crystal & space group & system & theory & substitution energy [eV] \\
\hline
TaAs & I4_1md, #109 & Cu-on-Ta substitution, sublattice concentration 1/18 & optPBE-vdW & 2.69 \\